First-principles data

We ran r²SCAN+D4 on BiLi5O [F-43m] and found that its electron band mass is 0.07 m₀. We ran GFN1-xTB (tight binding) on AlB3N4 [R3m] and found that its electron band mass is 2.08 m₀. When Ti2CaBaO6 [P4mm] (uniaxially strained by +2% along [110]) is calculated with DFT-PBE (remark: doubtful), the electron band mass is 0.68 m₀. We ran DFT (r2SCAN) on a two-dimensional crystal of PtHfSSe3 and found that its electron band mass is 0.44 m₀. We ran DFT-PBE on PbHfSi2O8 [I-4m2] and found that its electron band mass is 0.34 m₀. We ran DFT-PBEsol on SnSi2O6 [C222] and found that its electron band mass is 0.62 m₀. When SnSiO4 [P2_1/c] ((001) plane strained biaxially by -1.2%) is calculated with DFT-PBEsol, the electron band mass is 0.30 m₀. We ran DFT-PBEsol on Cd5S3Se2 [R3m] ((0001) plane strained biaxially by +2%) and found that its electron band mass is 0.08 m₀. When TaScO4 [P2_1/c] is calculated with AM05, the electron band mass is 0.65 m₀. We ran DFT-PBE on w-BN ((0001) plane strained biaxially by +0.75%) and found that its electron band mass is 0.42 m₀. When HfSe2O6 [P2_1/c] is calculated with DFT-PBE (remark: doubtful), the electron band mass is 0.96 m₀. When spinel CdY2S4 [Fd-3m] (at a pressure of 1.5 GPa) is calculated with DFT-PBEsol, the electron band mass is 0.22 m₀. When K3Cl2Br [P-3m1] (+2% biaxial strain in the (0001) plane) is calculated with DFT-PBE, the electron band mass is 0.38 m₀. When NbTaLi2O6 [R-3] is calculated with DFT-PBE, the electron band mass is 0.62 m₀. We ran r²SCAN+rVV10 on Ti2ZrPb3O9 [Cmm2] (shear strain of +6.75% between the [010] and [100] directions) (remark: doubtful) and found that its electron band mass is 1.26 m₀. We ran DFT (LDA) on MgLiRbF4 [P4/mmm] (at a pressure of 4 GPa) and found that its electron band mass is 0.56 m₀. We ran DFT-PBE on AlSc2Ga3PN5 [P3] ((11-20) plane strained biaxially by +4.5%) and found that its electron band mass is 0.28 m₀. We ran DFT-PBE on SnZrSr2O6 [P4/m] ((001) plane strained biaxially by +2%) and found that its electron band mass is 0.42 m₀. When GeSi2O6 [C2] is calculated with DFT-PBE, the electron band mass is 0.54 m₀. When a two-dimensional crystal of Pt2TiS2Se4 (uniaxial strain of +2% parallel to the shortest primitive vector, no Poisson relaxation) is calculated with SCAN, the electron band mass is 1.17 m₀. When ZnCdMgS3 [P3m1] is calculated with DFT-PBEsol, the electron band mass is 0.17 m₀. We ran DFT (r2SCAN) on kyanite (Al2SiO5) (uniaxially strained by -3% along [001]) and found that its electron band mass is 0.42 m₀. When TlNbC2 [P63mc] is calculated with DFT-PBEsol (remark: doubtful: the gap is so narrow that the bands may be inverted), the electron band mass is 0.16 m₀. We ran DFT-PBEsol on tetragonal NbNaO3 [P4/mbm] ((100) plane strained biaxially by +1%, remaining dimensions unchanged) and found that its electron band mass is 0.40 m₀.